r²SCAN gives CsCdS₃C₃N₃ in P2₁/c a closest C–N contact distance of 1.17 Å, a closest C–S contact distance of 1.63 Å, a closest Cd–N contact distance of 2.29 Å, a closest Cd–S contact distance of 2.70 Å and a closest Cs–N contact distance of 3.23 Å.
r²SCAN gives GaCu₂Pd₄Y in R3̄m a closest Pd–Ga contact distance of 2.43 Å, a closest Pd–Cu contact distance of 2.59 Å and a closest Y–Pd contact distance of 2.83 Å.
r²SCAN predicts that Rb₂Si₃B₂O₁₀ in Fdd2 has a closest B–O contact distance of 1.46 Å, a closest Si–O contact distance of 1.60 Å and a closest Rb–O contact distance of 2.98 Å.
r²SCAN predicts that Zn₄Cu₇Ge in P1̄ has a closest Cu–Zn contact distance of 2.53 Å, a nearest-neighbour Cu–Cu distance of 2.55 Å and a closest Cu–Ge contact distance of 2.56 Å.
r2SCAN+rVV10 predicts that TaSe₂ (tantalum(IV) selenide) in C2/m has a closest Ta–Se contact distance of 2.51 Å.
r²SCAN predicts that Tl2PtTe3O12 in R-3m has a closest Te–O contact distance of 1.89 Å, a closest Pt–O contact distance of 2.00 Å and a closest Tl–O contact distance of 2.91 Å.
r²SCAN predicts that GeV4Se4S4 in F-43m has a closest Ge–S contact distance of 2.38 Å and a closest V–Se contact distance of 2.45 Å.
r2SCAN+rVV10 gives UHTeI in R3m a closest U–H contact distance of 2.30 Å, a closest U–Te contact distance of 3.06 Å and a closest H–I contact distance of 3.11 Å.
r²SCAN predicts that BaCmF₅ in C2/c has a shortest Cm–F bond length of 2.34 Å and a closest Ba–F contact distance of 2.70 Å.
r²SCAN gives Hf₃YF₁₅ in P1̄ a closest Hf–F contact distance of 1.98 Å and a closest Y–F contact distance of 2.22 Å.
r2SCAN+rVV10 gives K6SI2Cl2 in C2/m a closest K–S contact distance of 3.00 Å, a closest K–Cl contact distance of 3.11 Å and a closest K–I contact distance of 3.51 Å.
r²SCAN predicts that IrSbTe in Pca2₁ has a closest Ir–Sb contact distance of 2.65 Å and a closest Ir–Te contact distance of 2.69 Å.
r2SCAN+rVV10 gives CrCs₄S₄ in P4₂/nmc a closest Cr–S contact distance of 2.19 Å and a closest Cs–S contact distance of 3.50 Å.
r2SCAN+rVV10 gives RbLiBrCl in Cmcm a closest Li–Cl contact distance of 2.32 Å, a closest Li–Br contact distance of 2.54 Å and a closest Rb–Cl contact distance of 3.32 Å.
r2SCAN+rVV10 predicts that GaInSe₃ in P6₁ has a closest Ga–Se contact distance of 2.38 Å and a closest In–Se contact distance of 2.61 Å.
r2SCAN+rVV10 gives UCdCsTe₃ in Cmcm a closest Cd–Te contact distance of 2.80 Å, a closest U–Te contact distance of 3.20 Å and a closest Cs–Te contact distance of 3.81 Å.